{"formula": "Nb₃ZrO₆", "sg": "R3̄, no. 148", "xc": "HSE06 + spin-orbit coupling", "Seebeck coefficient along a at zero doping and T = 900 K [μV K⁻¹]": 392, "undoped thermopower at 900 K with ∇T along c [μV K⁻¹]": -260}
{"formula": "Al4SiC4", "sg": "P63mc", "xc": "DFT-HSE06", "high-frequency dielectric constant ε∞": 6.93, "optical refractive index": 2.63, "optical anisotropy Δn": 0.167, "below-gap reflectance": 0.202, "electronic polarisability [Å³ per formula unit]": 16.0}